compound	symmetry	case	theory	result
Ir4Rh	R-3m	V_Ir[0] defect (next to 9 Ir and 3 Rh), 35 atoms per supercell	r2SCAN meta-GGA	mean outward shift of the defect site's first shell of neighbours -0.029 Å; largest shift of a host atom 0.044 Å
Cu2Al3	P-3m1	Hf_Al defect (11-fold site), site fraction 1/27	r2SCAN meta-GGA	density of states within about 0.4 eV of the Fermi level 0.267 states/eV per atom
Ca2Zn2CuAl	Cmcm	-	OFR2	density of states within about 0.4 eV of the Fermi level 0.454 states/eV per atom
Mg3BN3	P63/mmc	-	LAK	calculated widest gap near the Fermi level 2.049 eV; calculated gap between filled and empty levels 2.049 eV
AgCd2GaO4	I-42m	(100) surface, 10.2 Å film	r2SCAN meta-GGA	mean distance to the nearest neighbour 1.967 Å; distance between the film's outermost nuclei 9.651 Å; shortest distance between two atoms 1.803 Å
γ-MoC	P-6m2	-	rMS-RPBEl	density of states within about 0.4 eV of the Fermi level 0.224 states/eV per atom
AuIn8Bi2	-	(100) film, about 8 Å thick (on the ordered crystal's own axes), with Ga for the outermost In	HSE06 hybrid DFT	density of states within about 0.2 eV of the Fermi level 0.435 states/eV per atom
K2NaNbO4	I-4	(100) surface, 5.7 Å film	vdW-DF2	ionization potential 4.8 eV
MgIrRhAl	F-43m	-	vdW-DF2	formation energy -0.9 eV per atom
Ca2Ir2GaSi	P4mm	Y_Ca defect (8-fold site), site fraction 1/8	HSE06 hybrid DFT	density of states within about 0.4 eV of the Fermi level 0.352 states/eV per atom
NaAgC2(110)	P4/mmm	thickness t = 10.5 Å	TASK	electron affinity 2.6 eV
WTe3O12	R-3	-	r2SCAN meta-GGA	mean electron effective mass 0.53 electron masses